Relaxed structures from a DFT study of an N vacancy near the interface of pseudomorphic Al0.25Ga0.75N on GaN(0001)

They can include metastable forms and reference structures, such as a clean host or a free molecule. Learned potentials proposed many of the starting structures, and made any amorphous part.

A reaction's end (Al20Ga140H2N159, charge +1), relaxed in r2SCAN:
321
Lattice="12.7344 0 0 0 11.0283 0 0 0 25.7721" pbc="T T T"
N 12.721 7.363 0.645
N 3.186 1.822 0.651
N 6.367 1.841 0.713
N 9.55 1.837 0.665
N 12.731 1.81 0.683
N 1.589 4.594 0.737
N 4.791 4.6 0.697
N 7.956 4.594 0.711
N 11.125 4.598 0.691
N 3.208 7.369 0.683
N 6.374 7.353 0.665
N 9.554 7.351 0.713
N 1.596 10.103 0.707
N 4.78 10.111 0.71
N 7.963 10.107 0.712
N 11.137 10.104 0.709
Ga 1.596 6.492 1.246
Ga 1.597 0.914 1.324
Ga 4.777 0.918 1.335
Ga 7.963 0.919 1.334
Ga 11.129 0.912 1.329
Ga 3.223 3.647 1.265
Ga 12.688 3.639 1.258
Ga 6.373 3.675 1.347
Ga 9.541 3.667 1.33
Ga 4.79 6.44 1.326
Ga 7.957 6.435 1.335
Ga 11.148 6.434 1.329
Ga 3.193 9.198 1.34
Ga 6.371 9.184 1.334
Ga 9.549 9.186 1.346
Ga 12.732 9.191 1.327
N 12.703 3.632 3.221
N 1.613 6.482 3.213
N 1.595 0.919 3.286
N 4.766 0.928 3.295
N 7.957 0.918 3.293
N 11.138 0.913 3.292
N 3.201 3.665 3.261
N 6.359 3.679 3.304
N 9.545 3.668 3.293
N 4.783 6.435 3.287
N 7.963 6.432 3.294
N 11.16 6.424 3.295
N 0.004 9.19 3.291
N 3.189 9.194 3.298
N 6.367 9.19 3.293
N 9.553 9.184 3.302
Ga 1.583 4.601 3.436
Ga 0 1.819 3.917
Ga 3.176 1.835 3.944
Ga 6.365 1.839 3.932
Ga 9.546 1.831 3.935
Ga 4.776 4.606 3.941
Ga 7.954 4.595 3.934
Ga 11.131 4.577 3.922
Ga 9.557 7.346 3.931
Ga 0.012 7.364 3.926
Ga 3.202 7.359 3.917
Ga 6.375 7.355 3.933
Ga 1.597 10.109 3.928
Ga 4.78 10.117 3.931
Ga 7.96 10.107 3.931
Ga 11.142 10.104 3.93
H 0.28 5.344 4.804
H 0.824 5.036 5.259
N 0.005 1.835 5.88
N 6.362 1.841 5.886
N 9.55 1.832 5.889
N 3.16 1.884 5.893
N 4.73 4.596 5.891
N 7.951 4.592 5.89
N 11.166 4.566 5.902
N 0.043 7.336 5.904
N 3.191 7.348 5.88
N 9.569 7.339 5.888
N 6.371 7.355 5.888
N 1.596 10.112 5.886
N 4.772 10.126 5.888
N 7.962 10.106 5.887
N 11.152 10.098 5.887
Ga 1.599 0.918 6.534
Ga 4.762 0.947 6.53
Ga 7.951 0.916 6.529
Ga 11.132 0.905 6.531
Ga 6.341 3.676 6.53
Ga 9.538 3.666 6.536
Ga 3.057 3.755 6.541
Ga 4.787 6.43 6.532
Ga 7.964 6.432 6.528
Ga 11.157 6.423 6.538
Ga 0.01 9.193 6.538
Ga 3.19 9.205 6.531
Ga 6.366 9.197 6.528
Ga 9.552 9.183 6.528
Ga 12.7 3.604 6.629
Ga 1.645 6.48 6.626
N 1.589 0.917 8.484
N 4.769 0.925 8.479
N 7.956 0.92 8.48
N 11.143 0.918 8.481
N 3.174 3.682 8.501
N 6.36 3.679 8.481
N 9.547 3.676 8.485
N 12.728 3.669 8.54
N 1.596 6.439 8.537
N 4.776 6.436 8.482
N 7.96 6.433 8.479
N 11.146 6.43 8.486
N 0.001 9.19 8.486
N 3.184 9.189 8.483
N 6.365 9.193 8.479
N 9.551 9.189 8.481
Ga 3.181 1.841 9.126
Ga 6.364 1.839 9.123
Ga 9.546 1.836 9.125
Ga 4.771 4.598 9.127
Ga 7.953 4.596 9.123
Ga 11.123 4.602 9.148
Ga 6.37 7.355 9.121
Ga 9.548 7.352 9.125
Ga 12.722 7.361 9.146
Ga 1.593 10.108 9.131
Ga 4.778 10.116 9.123
Ga 7.957 10.111 9.122
Ga 11.14 10.108 9.127
Ga -0.001 1.812 9.153
Ga 1.599 4.592 9.163
Ga 3.205 7.362 9.152
N 3.181 1.839 11.075
N 6.366 1.836 11.074
N 9.55 1.838 11.072
N 12.733 1.831 11.093
N 1.59 4.598 11.101
N 4.771 4.598 11.079
N 7.959 4.596 11.075
N 11.136 4.597 11.09
N 9.551 7.349 11.076
N 3.187 7.352 11.092
N 6.367 7.353 11.07
N 12.732 7.354 11.085
N 1.59 10.11 11.08
N 4.777 10.112 11.074
N 7.956 10.111 11.074
N 11.144 10.11 11.077
Ga 1.596 0.918 11.729
Ga 4.773 0.921 11.72
Ga 7.958 0.919 11.718
Ga 11.135 0.917 11.728
Ga 3.185 3.673 11.728
Ga 6.365 3.676 11.709
Ga 9.544 3.673 11.725
Ga 12.729 3.675 11.722
Ga 1.59 6.438 11.733
Ga 4.781 6.433 11.727
Ga 7.956 6.434 11.719
Ga 11.139 6.436 11.731
Ga 3.186 9.195 11.716
Ga 6.367 9.189 11.718
Ga 9.548 9.19 11.708
Ga 12.733 9.192 11.727
N 1.622 0.937 13.682
N 4.744 0.937 13.676
N 7.989 0.937 13.674
N 11.109 0.936 13.68
N 3.183 3.64 13.682
N 9.548 3.64 13.678
N 6.366 3.676 13.652
N 12.732 3.675 13.661
N 1.56 6.452 13.684
N 4.807 6.451 13.68
N 7.927 6.451 13.675
N 11.172 6.451 13.682
N -0.001 9.156 13.68
N 3.183 9.192 13.657
N 6.366 9.155 13.674
N 9.55 9.19 13.651
Al 3.184 1.838 14.286
Ga 6.367 1.839 14.294
Al 9.548 1.838 14.284
Ga 12.733 1.837 14.299
Ga 1.591 4.595 14.299
Ga 4.776 4.595 14.298
Ga 7.956 4.595 14.295
Ga 11.14 4.595 14.3
Al -0.001 7.353 14.287
Ga 3.185 7.353 14.299
Al 6.367 7.353 14.282
Ga 9.548 7.353 14.297
Ga 1.592 10.109 14.3
Ga 4.776 10.11 14.296
Ga 7.958 10.109 14.293
Ga 11.14 10.108 14.298
N 3.184 1.838 16.176
N 9.55 1.838 16.174
N 6.367 1.874 16.248
N 7.927 4.577 16.248
N -0.001 7.352 16.177
N 6.367 7.352 16.174
N 9.55 7.388 16.249
N 4.745 10.091 16.249
N 7.989 10.091 16.246
N -0.001 1.873 16.252
N 1.56 4.577 16.252
N 4.806 4.577 16.251
N 11.172 4.577 16.252
N 3.184 7.388 16.251
N 1.622 10.091 16.252
N 11.111 10.091 16.25
Al 6.367 3.676 16.849
Al 3.184 9.19 16.849
Al 9.549 9.19 16.848
Ga 1.598 0.923 16.854
Ga 4.77 0.923 16.853
Ga 7.964 0.922 16.852
Ga 11.135 0.922 16.853
Al -0.001 3.676 16.851
Ga 3.183 3.669 16.854
Ga 9.549 3.669 16.853
Ga 1.586 6.437 16.854
Ga 4.782 6.437 16.854
Ga 7.952 6.436 16.852
Ga 11.148 6.437 16.854
Ga -0.001 9.183 16.854
Ga 6.367 9.183 16.852
N 0 3.676 18.741
N 6.367 3.675 18.739
N 3.184 9.19 18.74
N 9.549 9.19 18.738
N 1.625 0.939 18.81
N 4.743 0.938 18.808
N 7.991 0.937 18.807
N 11.109 0.938 18.809
N 3.183 3.638 18.81
N 9.55 3.637 18.809
N 1.559 6.451 18.811
N 4.809 6.452 18.81
N 7.926 6.452 18.807
N 11.175 6.452 18.81
N -0.001 9.151 18.809
N 6.368 9.152 18.807
Ga -0.001 1.844 19.41
Al 3.185 1.838 19.409
Ga 6.368 1.844 19.409
Al 9.549 1.837 19.408
Ga 1.586 4.591 19.411
Ga 4.782 4.591 19.41
Ga 7.953 4.592 19.409
Ga 11.147 4.591 19.41
Al 0 7.352 19.41
Ga 3.184 7.358 19.41
Al 6.369 7.353 19.408
Ga 9.549 7.359 19.409
Ga 1.597 10.105 19.407
Ga 4.771 10.106 19.408
Ga 7.964 10.106 19.41
Ga 11.135 10.105 19.408
N 3.186 1.838 21.3
N 9.549 1.837 21.297
N 0.001 7.352 21.3
N 6.37 7.353 21.297
N -0.001 1.875 21.371
N 6.369 1.875 21.367
N 1.559 4.575 21.373
N 4.809 4.574 21.37
N 7.926 4.576 21.367
N 11.175 4.574 21.37
N 3.185 7.39 21.37
N 9.55 7.39 21.367
N 1.625 10.089 21.364
N 4.745 10.09 21.366
N 7.992 10.09 21.369
N 11.108 10.088 21.367
Ga 1.599 0.92 21.96
Ga 4.773 0.921 21.965
Ga 7.965 0.921 21.969
Ga 11.132 0.92 21.963
Al -0.001 3.675 21.97
Ga 3.185 3.668 21.967
Al 6.369 3.674 21.967
Ga 9.547 3.666 21.964
Ga 1.586 6.437 21.967
Ga 4.786 6.437 21.961
Ga 7.954 6.436 21.968
Ga 11.146 6.437 21.961
Ga 0 9.185 21.962
Al 3.185 9.193 21.964
Ga 6.369 9.182 21.968
Al 9.55 9.189 21.97
N 1.629 0.934 23.919
N 4.745 0.938 23.924
N 7.993 0.937 23.929
N 11.102 0.934 23.921
N 3.185 3.635 23.934
N 9.546 3.632 23.923
N -0.001 3.674 23.871
N 6.371 3.673 23.862
N 1.559 6.454 23.934
N 4.819 6.454 23.919
N 7.926 6.451 23.928
N 11.174 6.454 23.919
N 6.369 9.149 23.928
N 0 9.154 23.922
N 3.187 9.196 23.858
N 9.55 9.188 23.865
Al 3.186 1.828 24.521
Ga 6.369 1.841 24.526
Al 9.549 1.836 24.533
Ga 12.732 1.826 24.502
Ga 1.589 4.592 24.518
Ga 4.79 4.596 24.51
Ga 7.955 4.592 24.525
Ga 11.134 4.597 24.506
Ga 3.198 7.364 24.503
Al 6.373 7.353 24.534
Ga 9.55 7.356 24.526
Al 12.726 7.358 24.517
Ga 1.597 10.104 24.52
Ga 4.777 10.108 24.524
Ga 7.963 10.106 24.527
Ga 11.136 10.105 24.523

A reaction's end (Al20Ga140H2N159, charge +1), relaxed in r2SCAN:
321
Lattice="12.7344 0 0 0 11.0283 0 0 0 25.7721" pbc="T T T"
N 3.171 1.833 0.669
N 6.353 1.834 0.712
N 9.536 1.828 0.659
N 12.718 1.808 0.687
N 1.568 4.582 0.716
N 4.76 4.589 0.717
N 7.937 4.589 0.707
N 11.11 4.594 0.686
N 3.172 7.346 0.719
N 6.356 7.348 0.668
N 9.539 7.346 0.709
N 12.726 7.343 0.669
N 1.583 10.099 0.714
N 4.763 10.105 0.716
N 7.95 10.101 0.71
N 11.131 10.091 0.709
Ga 1.585 0.912 1.326
Ga 4.759 0.918 1.335
Ga 7.95 0.914 1.329
Ga 11.117 0.903 1.319
Ga 12.684 3.646 1.269
Ga 3.171 3.662 1.319
Ga 6.353 3.669 1.341
Ga 9.526 3.66 1.317
Ga 1.576 6.43 1.321
Ga 4.773 6.432 1.335
Ga 7.943 6.43 1.329
Ga 11.134 6.429 1.324
Ga 3.175 9.186 1.345
Ga 6.357 9.18 1.332
Ga 9.537 9.18 1.341
Ga 12.725 9.175 1.334
N 12.644 3.621 3.204
N 1.585 0.916 3.292
N 4.753 0.927 3.3
N 7.943 0.913 3.289
N 11.115 0.891 3.279
N 3.152 3.681 3.312
N 6.345 3.673 3.296
N 9.518 3.659 3.277
N 1.584 6.402 3.316
N 4.773 6.434 3.297
N 7.95 6.43 3.29
N 11.143 6.426 3.29
N -0.001 9.169 3.301
N 3.175 9.183 3.301
N 6.357 9.189 3.293
N 9.539 9.177 3.296
Ga 1.492 4.534 3.747
Ga 3.166 1.843 3.938
Ga 6.357 1.836 3.927
Ga 9.534 1.825 3.921
Ga 12.703 1.803 3.894
Ga 4.767 4.602 3.928
Ga 7.941 4.592 3.919
Ga 11.101 4.583 3.893
Ga 3.187 7.349 3.93
Ga 9.545 7.343 3.925
Ga 12.733 7.334 3.937
Ga 6.367 7.355 3.931
Ga 1.587 10.104 3.929
Ga 4.77 10.113 3.925
Ga 7.952 10.105 3.925
Ga 11.132 10.087 3.921
H 1.002 4.222 5.376
N 9.548 1.829 5.88
N 12.705 1.784 5.859
N 3.162 1.911 5.904
N 6.372 1.85 5.886
N 4.842 4.621 5.884
N 7.971 4.606 5.877
N 11.1 4.595 5.857
N 0.057 7.304 5.902
N 9.574 7.346 5.883
N 3.243 7.415 5.886
N 6.391 7.371 5.887
N 1.602 10.123 5.889
N 4.789 10.149 5.883
N 7.969 10.11 5.883
N 11.15 10.076 5.88
H 2.3 5.015 6.448
Ga 1.587 0.933 6.531
Ga 4.784 0.946 6.532
Ga 7.957 0.914 6.524
Ga 11.118 0.878 6.52
Ga 12.597 3.588 6.475
Ga 6.412 3.681 6.532
Ga 9.529 3.665 6.52
Ga 7.977 6.44 6.524
Ga 11.157 6.425 6.529
Ga 4.813 6.459 6.535
Ga 0.014 9.189 6.529
Ga 3.212 9.244 6.534
Ga 6.377 9.207 6.526
Ga 9.552 9.178 6.526
Ga 3.356 3.691 6.63
Ga 1.693 6.586 6.632
N 0.039 3.696 8.407
N 1.604 0.928 8.478
N 4.786 0.932 8.481
N 7.967 0.925 8.476
N 11.153 0.925 8.47
N 3.224 3.674 8.539
N 6.388 3.685 8.486
N 9.569 3.68 8.471
N 4.79 6.443 8.487
N 7.973 6.439 8.477
N 11.159 6.44 8.476
N 1.609 6.474 8.541
N 0.01 9.198 8.478
N 3.199 9.207 8.487
N 6.377 9.2 8.478
N 9.561 9.195 8.48
Ga 0.013 1.844 9.107
Ga 3.197 1.828 9.146
Ga 6.382 1.845 9.128
Ga 9.559 1.842 9.117
Ga 1.619 4.613 9.12
Ga 7.982 4.604 9.126
Ga 11.159 4.605 9.107
Ga 6.387 7.364 9.123
Ga 9.561 7.357 9.122
Ga 12.73 7.372 9.145
Ga 1.6 10.117 9.127
Ga 4.795 10.123 9.129
Ga 7.969 10.117 9.122
Ga 11.152 10.117 9.122
Ga 4.816 4.616 9.158
Ga 3.221 7.379 9.159
N 0.01 1.849 11.057
N 3.193 1.84 11.084
N 6.377 1.843 11.077
N 9.56 1.844 11.064
N 1.604 4.603 11.066
N 4.791 4.607 11.095
N 7.976 4.603 11.075
N 11.158 4.599 11.056
N 0.006 7.361 11.082
N 3.201 7.361 11.096
N 6.381 7.36 11.07
N 9.563 7.354 11.072
N 1.598 10.118 11.076
N 4.789 10.119 11.078
N 7.968 10.116 11.073
N 11.155 10.118 11.072
Ga 1.598 0.927 11.721
Ga 4.787 0.926 11.728
Ga 7.971 0.925 11.718
Ga 11.15 0.928 11.712
Ga 0.012 3.683 11.707
Ga 3.195 3.681 11.722
Ga 6.385 3.68 11.717
Ga 9.566 3.679 11.713
Ga 1.601 6.442 11.721
Ga 4.795 6.445 11.735
Ga 7.97 6.441 11.72
Ga 11.152 6.436 11.719
Ga 0.007 9.198 11.726
Ga 3.194 9.205 11.718
Ga 6.379 9.196 11.721
Ga 9.561 9.196 11.706
N 0.007 3.68 13.647
N 9.558 9.194 13.648
N 1.626 0.942 13.674
N 4.752 0.941 13.679
N 7.998 0.941 13.672
N 11.12 0.942 13.668
N 3.19 3.646 13.674
N 9.56 3.645 13.668
N 6.376 3.68 13.656
N 1.568 6.454 13.674
N 4.815 6.457 13.684
N 7.935 6.455 13.674
N 11.18 6.452 13.672
N 0.006 9.159 13.677
N 3.189 9.198 13.657
N 6.374 9.159 13.675
Ga 0.005 1.843 14.295
Al 3.189 1.842 14.282
Ga 6.376 1.842 14.298
Al 9.558 1.842 14.278
Ga 1.598 4.599 14.296
Ga 4.783 4.598 14.297
Ga 7.968 4.599 14.295
Ga 11.15 4.598 14.295
Al 0.006 7.355 14.28
Ga 3.19 7.358 14.298
Al 6.376 7.357 14.286
Ga 9.558 7.356 14.294
Ga 1.597 10.115 14.298
Ga 4.783 10.113 14.299
Ga 7.967 10.113 14.294
Ga 11.148 10.114 14.293
N 3.186 1.84 16.172
N 9.554 1.84 16.169
N 0.002 1.876 16.247
N 6.37 1.875 16.249
N 1.563 4.579 16.248
N 4.809 4.579 16.249
N 7.932 4.579 16.247
N 11.177 4.579 16.246
N 0.003 7.354 16.171
N 3.186 7.39 16.249
N 6.371 7.354 16.175
N 9.554 7.39 16.246
N 1.625 10.094 16.249
N 7.993 10.093 16.246
N 11.114 10.094 16.246
N 4.747 10.093 16.25
Al 0.002 3.678 16.85
Al 6.37 3.678 16.849
Al 9.553 9.192 16.848
Ga 1.6 0.925 16.854
Ga 4.771 0.924 16.854
Ga 7.968 0.924 16.852
Ga 11.138 0.924 16.852
Ga 3.186 3.67 16.854
Ga 9.553 3.67 16.853
Ga 1.588 6.438 16.854
Ga 4.784 6.439 16.854
Ga 7.956 6.438 16.854
Ga 11.151 6.438 16.852
Ga 0.002 9.184 16.852
Al 3.186 9.192 16.851
Ga 6.37 9.185 16.855
N 6.365 3.675 18.739
N 12.733 3.675 18.739
N 3.182 9.189 18.74
N 9.549 9.189 18.737
N 1.623 0.937 18.809
N 4.74 0.937 18.809
N 7.99 0.937 18.807
N 11.108 0.937 18.807
N 3.182 3.637 18.809
N 9.549 3.637 18.807
N 1.558 6.451 18.809
N 4.807 6.452 18.809
N 7.924 6.452 18.808
N 11.174 6.451 18.808
N 6.365 9.151 18.809
N 12.733 9.151 18.807
Al 3.182 1.837 19.411
Ga 6.365 1.844 19.411
Al 9.548 1.836 19.408
Ga 12.732 1.843 19.411
Ga 1.584 4.591 19.413
Ga 4.779 4.591 19.412
Ga 7.95 4.591 19.411
Ga 11.146 4.591 19.411
Ga 3.182 7.358 19.413
Al 6.365 7.351 19.411
Ga 9.549 7.358 19.41
Al 12.733 7.351 19.41
Ga 1.596 10.104 19.411
Ga 4.768 10.105 19.413
Ga 7.963 10.105 19.411
Ga 11.135 10.104 19.41
N 3.179 1.835 21.3
N 9.544 1.833 21.297
N 6.361 7.349 21.301
N 12.73 7.349 21.299
N 6.361 1.873 21.37
N 12.729 1.871 21.37
N 1.553 4.573 21.372
N 4.801 4.574 21.371
N 7.918 4.573 21.368
N 11.169 4.573 21.369
N 3.178 7.386 21.372
N 9.544 7.387 21.368
N 1.62 10.085 21.37
N 4.737 10.087 21.372
N 7.986 10.087 21.369
N 11.104 10.084 21.367
Ga 1.594 0.917 21.966
Ga 4.763 0.919 21.971
Ga 7.958 0.919 21.969
Ga 11.127 0.916 21.964
Ga 3.177 3.665 21.97
Al 6.359 3.672 21.971
Ga 9.541 3.664 21.964
Al 12.727 3.672 21.97
Ga 1.58 6.434 21.97
Ga 4.776 6.434 21.972
Ga 7.946 6.434 21.969
Ga 11.143 6.436 21.965
Al 3.178 9.186 21.974
Ga 6.361 9.18 21.971
Al 9.544 9.186 21.97
Ga 12.729 9.179 21.969
N 1.621 0.93 23.925
N 4.731 0.934 23.931
N 7.981 0.933 23.927
N 11.093 0.928 23.922
N 3.173 3.63 23.932
N 9.535 3.628 23.921
N 6.354 3.671 23.867
N 12.722 3.668 23.866
N 1.549 6.447 23.933
N 4.801 6.448 23.933
N 7.914 6.448 23.928
N 11.168 6.452 23.924
N 6.357 9.145 23.931
N 12.727 9.143 23.929
N 3.176 9.184 23.87
N 9.54 9.184 23.865
Al 3.174 1.831 24.535
Ga 6.357 1.836 24.527
Al 9.538 1.83 24.529
Ga 12.723 1.824 24.507
Ga 1.577 4.587 24.521
Ga 4.769 4.588 24.527
Ga 7.942 4.588 24.523
Ga 11.125 4.591 24.506
Al 6.358 7.348 24.537
Al 12.725 7.347 24.534
Ga 3.176 7.351 24.529
Ga 9.54 7.351 24.524
Ga 1.587 10.1 24.527
Ga 4.764 10.103 24.529
Ga 7.953 10.102 24.526
Ga 11.129 10.097 24.524

A reaction's end (Al20Ga140H2N159, charge +1), relaxed in r2SCAN under constraints:
321
Lattice="12.7344 0 0 0 11.0283 0 0 0 25.7721" pbc="T T T"
N 3.172 1.841 0.678
N 6.357 1.835 0.711
N 9.538 1.831 0.659
N 12.723 1.828 0.703
N 1.572 4.585 0.714
N 4.755 4.586 0.729
N 7.941 4.59 0.708
N 11.126 4.592 0.703
N 3.165 7.342 0.73
N 6.353 7.346 0.669
N 9.538 7.349 0.708
N 12.73 7.342 0.677
N 1.584 10.102 0.712
N 4.762 10.103 0.715
N 7.95 10.103 0.709
N 11.131 10.098 0.708
Ga 1.585 0.916 1.325
Ga 4.761 0.919 1.328
Ga 7.954 0.916 1.327
Ga 11.123 0.913 1.319
Ga 6.354 3.67 1.34
Ga 9.534 3.664 1.319
Ga 12.712 3.665 1.323
Ga 4.769 6.431 1.337
Ga 7.943 6.431 1.327
Ga 11.134 6.431 1.324
Ga 3.172 9.185 1.341
Ga 6.359 9.18 1.328
Ga 9.539 9.184 1.338
Ga 12.725 9.179 1.328
Ga 3.154 3.672 1.355
Ga 1.572 6.412 1.355
N 1.586 0.913 3.289
N 4.765 0.918 3.292
N 7.95 0.914 3.288
N 11.121 0.905 3.278
N 12.679 3.646 3.265
N 3.136 3.682 3.34
N 6.351 3.671 3.297
N 9.526 3.666 3.277
N 1.572 6.391 3.34
N 4.766 6.429 3.304
N 7.947 6.431 3.288
N 11.132 6.434 3.287
N 3.173 9.183 3.3
N 6.36 9.182 3.289
N 9.539 9.184 3.294
N 12.727 9.183 3.292
Ga 3.174 1.832 3.913
Ga 6.363 1.833 3.919
Ga 9.54 1.834 3.917
Ga 12.712 1.814 3.901
Ga 4.76 4.587 3.913
Ga 7.948 4.593 3.914
Ga 11.109 4.592 3.901
Ga 3.169 7.343 3.913
Ga 6.362 7.349 3.925
Ga 9.54 7.349 3.921
Ga 12.721 7.347 3.912
Ga 1.583 10.106 3.921
Ga 4.773 10.104 3.91
Ga 7.952 10.106 3.921
Ga 11.128 10.104 3.914
Ga 1.49 4.537 4.029
N 3.201 1.803 5.883
N 6.379 1.84 5.884
N 9.549 1.844 5.875
N 12.73 1.823 5.86
N 4.834 4.592 5.88
N 7.987 4.605 5.874
N 11.133 4.606 5.858
N 3.208 7.403 5.88
N 6.374 7.35 5.884
N 9.554 7.358 5.88
N 12.708 7.387 5.88
N 1.593 10.118 5.886
N 4.801 10.108 5.872
N 7.961 10.11 5.88
N 11.126 10.125 5.875
H 2.198 4.946 6.346
Ga 0.05 3.707 6.373
Ga 1.577 0.926 6.525
Ga 4.825 0.883 6.529
Ga 7.972 0.915 6.52
Ga 11.134 0.935 6.515
Ga 6.443 3.673 6.525
Ga 9.569 3.675 6.515
Ga 4.799 6.446 6.533
Ga 7.971 6.437 6.521
Ga 11.129 6.428 6.522
Ga 6.386 9.184 6.524
Ga 9.549 9.193 6.522
Ga 3.21 9.251 6.527
Ga 12.705 9.252 6.525
Ga 3.486 3.496 6.635
Ga 1.581 6.788 6.635
H 2.792 5.289 6.792
N 0.038 3.699 8.39
N 1.601 0.923 8.473
N 4.789 0.92 8.478
N 7.968 0.923 8.474
N 11.152 0.933 8.467
N 3.217 3.654 8.509
N 6.385 3.68 8.479
N 9.568 3.682 8.467
N 4.778 6.436 8.482
N 7.966 6.436 8.474
N 11.147 6.442 8.471
N 1.586 6.474 8.508
N 0.001 9.203 8.475
N 3.192 9.202 8.48
N 6.375 9.192 8.476
N 9.558 9.197 8.478
Ga 6.384 1.839 9.126
Ga 9.56 1.846 9.113
Ga 0.011 1.861 9.088
Ga 1.597 4.599 9.104
Ga 7.984 4.602 9.122
Ga 11.168 4.598 9.087
Ga 6.382 7.358 9.122
Ga 9.553 7.358 9.119
Ga 12.704 7.378 9.149
Ga 1.592 10.117 9.125
Ga 4.793 10.111 9.13
Ga 7.967 10.115 9.121
Ga 11.143 10.128 9.121
Ga 3.192 1.805 9.151
Ga 4.813 4.609 9.15
Ga 3.212 7.374 9.15
N 0.009 1.85 11.047
N 1.607 4.605 11.05
N 11.157 4.6 11.047
N 3.192 1.837 11.081
N 6.375 1.84 11.074
N 9.557 1.844 11.061
N 4.786 4.602 11.084
N 7.973 4.601 11.071
N 0.002 7.361 11.079
N 3.193 7.358 11.084
N 6.374 7.356 11.068
N 9.557 7.354 11.069
N 1.594 10.116 11.073
N 4.785 10.114 11.076
N 7.963 10.115 11.071
N 11.151 10.12 11.07
Ga 1.591 0.926 11.718
Ga 4.787 0.922 11.727
Ga 7.971 0.924 11.717
Ga 11.15 0.932 11.707
Ga 0.009 3.683 11.697
Ga 3.191 3.679 11.718
Ga 6.383 3.678 11.713
Ga 9.566 3.68 11.708
Ga 1.595 6.439 11.717
Ga 4.788 6.442 11.73
Ga 7.966 6.438 11.718
Ga 11.145 6.433 11.716
Ga 0.002 9.2 11.724
Ga 3.189 9.202 11.715
Ga 6.376 9.192 11.721
Ga 9.557 9.196 11.705
N 0.006 3.681 13.639
N 9.555 9.194 13.647
N 1.624 0.941 13.67
N 4.75 0.94 13.677
N 7.995 0.94 13.671
N 11.118 0.943 13.664
N 3.187 3.645 13.669
N 9.558 3.645 13.664
N 6.373 3.679 13.651
N 1.565 6.453 13.668
N 4.811 6.455 13.678
N 7.932 6.454 13.671
N 11.177 6.452 13.668
N 0.003 9.159 13.674
N 3.186 9.195 13.653
N 6.371 9.157 13.674
Ga 0.003 1.844 14.292
Al 3.186 1.841 14.28
Ga 6.374 1.841 14.297
Al 9.556 1.842 14.276
Ga 1.595 4.598 14.294
Ga 4.78 4.597 14.296
Ga 7.966 4.598 14.293
Ga 11.148 4.597 14.291
Al 0.002 7.355 14.278
Ga 3.186 7.356 14.296
Al 6.373 7.356 14.284
Ga 9.555 7.356 14.293
Ga 1.594 10.114 14.297
Ga 4.78 10.111 14.299
Ga 7.964 10.113 14.294
Ga 11.145 10.115 14.292
N 3.184 1.84 16.17
N 9.553 1.84 16.167
N 0.001 1.877 16.244
N 6.369 1.875 16.247
N 1.562 4.579 16.245
N 4.807 4.578 16.246
N 7.93 4.579 16.245
N 11.175 4.578 16.243
N 0.001 7.354 16.169
N 3.184 7.389 16.247
N 6.369 7.354 16.173
N 9.552 7.389 16.244
N 1.623 10.094 16.247
N 4.745 10.092 16.249
N 7.991 10.093 16.246
N 11.112 10.094 16.244
Al 0.001 3.678 16.849
Al 6.368 3.678 16.849
Al 9.551 9.192 16.848
Ga 1.598 0.925 16.854
Ga 4.769 0.924 16.854
Ga 7.967 0.924 16.852
Ga 11.137 0.925 16.852
Ga 3.184 3.67 16.854
Ga 9.552 3.67 16.852
Ga 1.585 6.438 16.854
Ga 4.782 6.438 16.854
Ga 7.954 6.438 16.854
Ga 11.15 6.438 16.852
Ga 0 9.184 16.852
Al 3.184 9.192 16.851
Ga 6.368 9.184 16.855
N 6.364 3.676 18.738
N 12.732 3.676 18.738
N 3.181 9.19 18.74
N 9.548 9.19 18.737
N 1.622 0.938 18.808
N 4.739 0.938 18.808
N 7.989 0.938 18.807
N 11.107 0.938 18.806
N 3.181 3.638 18.808
N 9.548 3.638 18.806
N 1.556 6.452 18.808
N 4.805 6.452 18.808
N 7.923 6.452 18.808
N 11.173 6.452 18.806
N 6.364 9.152 18.809
N 12.732 9.151 18.807
Al 3.181 1.838 19.412
Ga 6.364 1.845 19.413
Al 9.548 1.838 19.41
Ga 12.732 1.844 19.413
Ga 1.583 4.591 19.414
Ga 4.778 4.592 19.414
Ga 7.95 4.591 19.413
Ga 11.146 4.592 19.412
Ga 3.181 7.358 19.415
Al 6.364 7.351 19.413
Ga 9.548 7.358 19.412
Al 12.732 7.351 19.411
Ga 1.595 10.105 19.414
Ga 4.766 10.105 19.415
Ga 7.962 10.105 19.412
Ga 11.134 10.105 19.411
N 3.178 1.837 21.301
N 9.545 1.836 21.298
N 6.359 7.349 21.302
N 12.73 7.35 21.3
N 6.36 1.874 21.371
N 12.729 1.873 21.37
N 1.553 4.574 21.371
N 4.801 4.575 21.372
N 7.918 4.574 21.37
N 11.169 4.574 21.37
N 3.178 7.387 21.372
N 9.545 7.387 21.369
N 1.619 10.088 21.372
N 4.736 10.088 21.373
N 7.985 10.088 21.369
N 11.104 10.087 21.369
Ga 1.593 0.92 21.972
Ga 4.762 0.921 21.974
Ga 7.959 0.92 21.969
Ga 11.13 0.919 21.968
Ga 3.177 3.666 21.974
Al 6.359 3.674 21.974
Ga 9.543 3.666 21.968
Al 12.728 3.674 21.972
Ga 1.579 6.434 21.974
Ga 4.774 6.434 21.977
Ga 7.946 6.435 21.971
Ga 11.144 6.436 21.971
Al 3.177 9.186 21.976
Ga 6.361 9.18 21.972
Al 9.544 9.188 21.971
Ga 12.729 9.179 21.972
N 1.621 0.935 23.931
N 4.73 0.936 23.934
N 7.983 0.935 23.927
N 11.098 0.933 23.926
N 3.173 3.632 23.933
N 9.539 3.632 23.926
N 6.353 3.673 23.87
N 12.725 3.672 23.867
N 1.548 6.448 23.933
N 4.798 6.448 23.938
N 7.914 6.45 23.929
N 11.17 6.452 23.93
N 6.357 9.146 23.931
N 12.727 9.144 23.932
N 3.175 9.182 23.872
N 9.541 9.186 23.864
Al 3.174 1.837 24.543
Ga 6.358 1.838 24.526
Al 9.541 1.833 24.531
Ga 12.725 1.835 24.521
Ga 1.578 4.588 24.529
Ga 4.765 4.587 24.537
Ga 7.944 4.59 24.524
Ga 11.134 4.59 24.521
Ga 3.171 7.349 24.538
Al 6.357 7.348 24.538
Al 12.728 7.346 24.542
Ga 9.541 7.353 24.524
Ga 1.587 10.102 24.527
Ga 4.763 10.103 24.529
Ga 7.954 10.103 24.525
Ga 11.13 10.101 24.524
